DFT results

crystal  symmetry  theory  result  experimental value
Au1 La1 Pb1  P63/mmc  r²SCAN  hyperbolic bandwidth 0.00 eV; mean imaginary part of the interband dielectric function from 800 to 2500 nm 37  -
Rh1 V4 W1  C2/m  r²SCAN  Re(ε) at 633 nm -3.6; absorptive part ε2 of the complex permittivity for 633 nm light 33  -
F5 O2 V3  Immm  r²SCAN+U shifted to the HSE06 gap  static index of refraction (electronic only) 1.64; electronic contribution to the dielectric constant 2.68; index of refraction n for 589 nm light 1.68; long-wavelength Δn 0.164; birefringence at a wavelength of 589 nm 0.199; direct optical absorption onset E_onset at 1 μm⁻¹ 3.03 eV  -
Cd1 Hg1 O1 Se1  Pca21  r²SCAN  number of electrons in occupied 4p states per Se atom 5.0; normalized first moment of the occupied Se 4p projected density of states about EF -1.90 eV  -
Ni1 Sc1 Ti1  Pnma  r²SCAN  interband ε2 at 0.5 eV 42; interband ε2 at 0.75 eV 31; interband ε2 at 1 eV 30; interband ε2 at 1.25 eV 31; interband ε2 at 1.5 eV 26; interband ε2 at 2 eV 17  -
C6H8FeN8O2S2  C2/c  r²SCAN+rVV10  incompressibility 23 GPa  -
ZrTiZn4  F-43m  r²SCAN  magnetic moment 0.42 Bohr magnetons per atom  -
La1 P1 Se4  P21/m  r²SCAN+rVV10  ratio of bulk modulus to shear modulus 2.70; P-wave velocity VP 2.65 km/s; shear sound velocity 1.32 km/s; average speed of sound 1.48 km/s; θD 144 K; minimal lattice thermal conductivity (k_min) 0.31 W/(m K)  -
Ca2AuSn  Fm-3m  r²SCAN  electronic density of states N(EF) with SO coupling 0.49 per eV per atom  -
lanthanum arsenate  I41/amd  HSE06  theoretical bandgap energy 6.10 eV  -
Ir1 Nb14 Ta1  Cmmm  r²SCAN  formation energy -0.11 eV/atom  -
C10H15Cl2CrO  P-1  r²SCAN+rVV10  average net Bader charge per Cr atom 1.73 e; average net Bader charge per H atom 0.05 e; average net Bader charge per C atom -0.06 e; average net Bader charge per O atom -0.72 e; average net Bader charge per Cl atom -0.58 e  -
Na2NiPuO6  P21/c  r²SCAN+U  depth of the other spin channel's band edge below the valence band maximum 0.39 eV; CBM offset between the two spin channels 1.30 eV  -
Ta2VRu5  Pbam  r²SCAN  interband ε2 at 3 eV 34; interband ε2 at 5 eV 16  -
F6 Hg2 Si1  P-1  r²SCAN+rVV10  EFG tensor eigenvalue Vzz for Si 2.15 ×10²¹ V/m²; η of the EFG at Si 0.50  -
Cl8 Re2 S1  C2/m  r²SCAN+rVV10  theoretical bandgap energy 0.08 eV  -
Mn1 O4 Zn3  I-42m  r²SCAN+U  ab-plane effective electron mass 0.22 m_0; electron effective mass along c 0.23 m_0  -
Au2 Mo1 Pd2  P-3m1  r²SCAN  modulus of elasticity in shear 27.6 GPa; E 78.7 GPa; ν 0.43; ρ_calc 14.5 g/cm³; bulk modulus −V(∂P/∂V) 172 GPa; universal anisotropic index 2.3  -
Pt1 Rh1 S4  C2/m  r²SCAN+rVV10  plasma energy 3.49 eV; Fermi velocity vF (rms) 5.49 ×10⁵ m/s; product of resistivity and mean free path 23.2 ×10⁻¹⁶ Ω m²; smallest principal plasma frequency 2.71 eV; largest intraband plasma frequency 3.98 eV; electrical resistivity times electron mean free path (ρ·λ) for transport along the best axis 17.5 ×10⁻¹⁶ Ω m²  -
K3 La3 O8 Pu1  R-3m  r²SCAN shifted to the HSE06 gap  real part of the refractive index at 589 nm with the electric field perpendicular to c 1.86; nc(589 nm) 1.72  -
Cs1 Li1 Te3 Th1  Cmcm  HSE06  theoretical minimum direct band gap 2.36 eV; theoretical band gap including spin-orbit coupling 2.05 eV; theoretical minimum direct band gap with spin-orbit coupling 2.17 eV  -
Rh1 Zr3  Cmcm  r²SCAN  theoretical bandgap energy 0.00 eV  Rh1 Zr3 (phase not stated): band gap 0 eV (a metal, no gap)
F6 Mo1 V1  Fm-3m  r²SCAN+U  magnetic polarization J 0.092 T  -
Br6 Rb1 Sn1 V1  P312  HSE06  size of the largest magnetic moment inside any vanadium atomic sphere 2.44 μ_B; size of the largest magnetic moment inside any tin atomic sphere 0.19 μ_B  -